When the step along [1-210] (that of faces tilted towards (10-10)) on the (10-11) surface of hexagonal Ru [P63/mmc] (single-height step modelled by the stepped (30-32) surface without reconstruction, terraces 13.4 Å across ending in two closely spaced planes, edge termination most favoured by PBEsol, whose most undercoordinated atom is 8-coordinate Ru, averaged across the 9-coordinate Ru atoms counting neighbours out to 3.15 Å) is calculated with GGA-PBEsol, the z − z_bulk (z along the outward normal of the vicinal surface) is -0.06 Å, the mean bond strain with respect to the bulk crystal is -0.9 % and the occupied d-band center relative to the Fermi level is -2.73 eV.
We ran r2SCAN+rVV10 on single Bi atom on freestanding monolayer 1H-MoS2 with a V_Mo defect (remark: not checked against measurements; a trap on the path costs more to leave; assumes that the spin changes freely; leaving the opening costs more) and found that its activation energy for penetration of the sheet from the site where it lands is 1.25 eV.
When Ta-substituted SrTiO3 perovskite (2 Ta replacing Ti, 1 Sr vacancy, 8-f.u. cell) (lowest-energy config. found, stress = 0, SG P2, pseudocubic a ≤ b ≤ c, single domain, 0 K, const. strain) is calculated with r2SCAN+rVV10 with PBEsol's Born charges and ε∞ (remark: this method missed its lab check; the cell is polar, so this may be a frozen ferroelectric's response; omits the quantum motion that keeps real SrTiO3 non-polar), the εr along b between E = −1 and +1 MV/cm is 158, the induced polarization ΔP along b at E = 1 MV/cm is 13.92 μC/cm² and the energy storage density at 1 MV/cm along b is 5.40 J/cm³.
We ran RPBE on rescaled rev-vdW-DF2 geometries on Al-doped Ir(111) (one substitutional dopant, site 4.4 Å below the surface) (remark: the same calculation in rev-vdW-DF2 missed its lab check on pure metals) and found that its E_f(Al_Ir) with respect to solid Al and Ir is -1.32 eV.
We ran rev-vdW-DF2 on the band of the Si-Cl stretch of Cl bonded to Si (mixed with the motion of the slab's own bonds; one mode per cell) at the reacting site after the step SiH3Cl(g) → SiH3* + Cl* (at two bonded surface atoms (bare Si and bare Si)) on otherwise H-passivated (110) surface of Si (slab model with a cell area of 1.3 nm²) (remark: not checked against measurements; the product may have lower forms) and found that its infrared band strength per cell for out-of-plane polarisation is 4.7 km/mol.
When Rb2SbBr6 [Fm-3m] (r2SCAN structure) is calculated with PBEsol + Boltzmann transport with a constant mean free path (remark: not checked against measurements; without dispersion, so weakly bound layers or chains may lie too far apart), the three-axis average of the transverse orbital MR at a field-mean free path product of 100 T nm is 0.23 %, the three-axis average of the transverse orbital MR at a field-mean free path product of 1000 T nm is 15 %, the longitudinal orbital MR (three-axis average, field × mean free path = 100 T nm) is 0.40 % and the longitudinal orbital MR (three-axis average, field × mean free path = 1000 T nm) is 19 %.
We ran PBEsol (partly with r2SCAN force constants) + T-matrix and Boltzmann transport on a Cl_As center in cubic AlAs (q = +2, defect density 1×10²⁰ cm⁻³, without phonon-carrier scattering) (remark: the same calculation in r2SCAN missed its lab check on dopants that give free carriers; the defect's scattering is probably a little low; rough, as an atom is too loosely held to be harmonic) and found that its average inverse phonon lifetime due to defects at 0.5 THz is 550 ns⁻¹, its average inverse phonon lifetime due to defects at 1 THz is 120 ns⁻¹, its average inverse phonon lifetime due to defects at 1.5 THz is 24 ns⁻¹, its average inverse phonon lifetime due to defects at 2 THz is 28 ns⁻¹, its average inverse phonon lifetime due to defects at 3 THz is 71 ns⁻¹ and its average inverse phonon lifetime due to defects at 4 THz is 87 ns⁻¹.
We ran r2SCAN on r2SCAN+rVV10 geometries on a surface Si atom (bonded to O and 2 C, and to F of the adsorbate; 1.4 Å below the adsorbate-free surface's top heavy atom) beside reacted SiF4 (split into CH3F3Si (with CH3 from the slab, with no bond to the surface) and F (on Si)) on α-cristobalite SiO2(101) with 2.4 OSiMe3 and 2.4 OH per nm² (coverage 0.61 per nm²) (remark: one of several forms of this termination; other products may be lower) and found that its ground-state Bader charge of Si is 3.02 e and its Bader charge on core-ionised Si, counting the hole's positive charge is 2.59 e.
We ran RPBE on interstitial nitrogen impurity in an asymmetric Σ75 coincidence boundary of fcc copper, (3 -4 0)/(2 -11 10), 52.2° (90 sites prescreened with a machine-learned potential, this one at rank 3 from the most stable, 1.04 solute atoms per square nanometre) (remark: not checked against measurements; may depend on the cell's size) and found that its segregation energy vs. lowest-energy bulk site in Cu (E_seg < 0: bound) is -0.49 eV.
We ran r²SCAN on interstitial He at the single Shockley stacking fault (4,2) on (0001) in hexagonal SiC [P63mc] (6H polytype, Zhdanov symbol read towards the Si-terminated face, charge state q = 0) and found that its QTAIM charge q(He) on the minimum-energy site in or adjoining the fault is -0.10 e, its separation between helium and its closest atom at the energetically preferred site within or adjacent to the fault is 2.011 Å, its Bader charge of He far from the fault is -0.10 e, its shortest bond length of He in the bulk-like region away from the fault is 2.011 Å and its ΔV_rel at a site remote from the fault plane is 3.5 Å3.
When the reaction N-H* + W(NtBu)2(NMe2)2 → N-W(NtBu)2(NMe2)* + HNMe2 (first ligand exchange) on β-Si3N4(0001) with 6.0 NH2 and 6.0 NH per nm² (1.50 nm² cell) is calculated with transition-state theory on HSE06-D3(BJ)//r2SCAN+rVV10 (remark: r2SCAN+rVV10 missed its lab check on barriers), the log10 of the rate constant in s⁻¹ from the adsorbed state at 100 °C is 1.3, the log10 of the rate constant in s⁻¹ from the adsorbed state at 200 °C is 3.7, the log10 of the rate constant in s⁻¹ from the adsorbed state at 300 °C is 5.2 and the log10 of the rate constant in s⁻¹ from the adsorbed state at 400 °C is 6.3.
When an isolated Mn⁰–Cd⁰ atom pair (ΔE = E_pair − ΣE_atom, lowest electronic state identified) is calculated with scalar-relativistic Hartree-Fock (remark: not checked against measurements), the energy relative to the separated atoms at R = 1.3 Å is 48.32 eV, the energy relative to the separated atoms at R = 1.4 Å is 32.92 eV, the energy relative to the separated atoms at R = 1.5 Å is 22.75 eV, the energy relative to the separated atoms at R = 1.6 Å is 15.99 eV, the energy relative to the separated atoms at R = 1.8 Å is 8.250 eV and the energy relative to the separated atoms at R = 2 Å is 4.476 eV.
When Sr on Ga's site in β-Ga2O3 [C2/m] (charge -1, on the Ga site with 6 O at 1.94 to 2.07 Å, atom: O with 2 Ga at 1.78 Å and 1 Sr at 2.26 Å, 2.3 Å from the defect) is calculated with HSE06 ΔSCF on r2SCAN geometries (remark: such values missed their lab check), the oxygen 1s core-electron binding energy minus its value at the same site in the defect-free lattice is -1.24 eV and the O 1s core-level binding energy shift relative to the average over O sites in the perfect crystal is -1.11 eV.
When the reaction Ti(N(CH3)2)2(HCl)(NH)Cl* → Ti(N(CH3)2)2(NH)Cl* + HCl* on N/Ti-terminated TiN(100) is calculated with rev-vdW-DF2 (remark: this method missed its lab check; freeing the products takes more than this barrier; only an estimate, as no saddle converged; a reactant or product has no intact minimum), the activation energy from the adsorbed reactant is 0.19 eV.
We ran scalar-relativistic r2SCAN on an isolated H⁰–He⁰ atom pair (ΔE = E_pair − ΣE_atom, lowest electronic state identified) (remark: not checked against measurements) and found that its energy relative to the separated atoms at R = 1.2 Å is 1.015 eV, its energy relative to the separated atoms at R = 1.3 Å is 0.754 eV, its energy relative to the separated atoms at R = 1.4 Å is 0.558 eV, its energy relative to the separated atoms at R = 1.5 Å is 0.411 eV, its energy relative to the separated atoms at R = 1.6 Å is 0.301 eV and its energy relative to the separated atoms at R = 1.8 Å is 0.158 eV.
When a near-interface N vacancy in SiO2/Si3N4 (d = 3.1 Å from interface 1 into a-Si3N4, local coordination 3 × Si) is calculated with HSE (remark: one site in one model), the net spin moment of the cell at charge +2 is 1 μB, the nearest Si–Si spacing across the vacancy for q = +2 is 3.92 Å and the largest atomic Hirshfeld spin population, on Si, charge state +2 is 0.57 μB.